Computed values

Compound  Symmetry  Method  Remark  Result
cubic BaF2(110)/rhombohedral NdAlO3(10-14) heterostructure  -  r2SCAN+rVV10 with HSE06 band edges  4f levels left out  valence band offset ΔE_v (positive if lower in the substrate) -3.08 eV; conduction band offset ΔE_c (positive if lower in the substrate) 0.0778 eV
a-Si0.5Y0.5O1.27N0.32/4H-SiC gate stack  -  r2SCAN with hybrid band edges  a learned potential made the glass  valence-band offset ΔE_v (barrier for holes from the semiconductor into the insulator) 1.15 eV
SiO2(101) (P41212)/trigonal SnS2(0001) heterostructure  -  r2SCAN+rVV10 with HSE06 band edges  -  valence band offset ΔE_v (positive if lower in the substrate) -2.22 eV; conduction band offset ΔE_c (positive if lower in the substrate) 3.05 eV
cubic BaZrO3(100) contacted by cubic FeCo(110)  -  r2SCAN+rVV10 with HSE06 band edges  this method failed a lab check: a barrier's change between two metals on one substrate  barrier height Φ_Bn 1.44 eV; barrier height Φ_Bp 3.24 eV
α-MoB(001)/hexagonal AlN(10-10) interface  -  r2SCAN+rVV10  this method failed a lab check: work of separation  work of interfacial separation 2.21 J/m2
trigonal V4Ta2O9  P-3c1  r2SCAN meta-GGA  -  calculated electronic band gap 1.12 eV
La2H4Br  R-3m  r2SCAN+rVV10  -  modulus of elasticity in shear 39 GPa; Young's modulus E 96 GPa
rhombohedral MoB2(10-11)/hexagonal CdSe(10-10) interface  -  r2SCAN+rVV10  -  minimum interfacial distance 2.55 Å; interface dipole -0.560 eV
cubic C  Fd-3m  r2SCAN meta-GGA  -  net magnetic moment μ 0.00 Bohr magnetons per atom
cubic SrF2(111)/orthorhombic PbBi2S4(100) interface  -  r2SCAN+rVV10  -  work of interfacial separation 0.395 J/m2; minimum interfacial distance 2.54 Å; interface dipole -0.391 eV
fcc Au(111)/tetragonal Ta2Se(001) interface, fit 2  -  r2SCAN+rVV10  -  work of interfacial separation 0.812 J/m2; minimum interfacial distance 2.84 Å; work function of the film minus that of the substrate 1.51 eV
rhombohedral YOF(0001)/monoclinic LaTaO4(011) interface  -  r2SCAN+rVV10  -  work of interfacial separation 0.790 J/m2; minimum interfacial distance 2.10 Å; interface dipole -0.484 eV